Ru(0001) + 4.0 Cl nm⁻² (terrace), etch step *RuCl + *Cl → RuCl2(g) (the Ru is an adatom, and takes Cl from the terrace), 1.01 nm² cell by rev-vdW-DF2//r2SCAN+rVV10 (remark: not checked against measurements) → energy change to the adsorbed product in its lowest-energy binding mode found -0.15 eV
the reaction CHC* → C2* + H* on Mo(321) by RPBE//rev-vdW-DF2 (remark: not checked against measurements) → energy change of the surface reaction, each species adsorbed on its own -0.24 eV